When CoPd3Ni8 in C2/m is calculated with PBEsol+DMFT, the maximum long-time d-shell magnetic moment in the paramagnetic phase is 1.782 μB and the largest instantaneous d-electron local moment is 1.950 μB.
We ran PBEsol+DMFT on VSSe in P6₃mc and found that its maximum long-time d-shell magnetic moment in the paramagnetic phase is 0.549 μB, its largest instantaneous d-electron local moment is 1.886 μB and its quasiparticle mass enhancement factor m*/m_b is 1.531.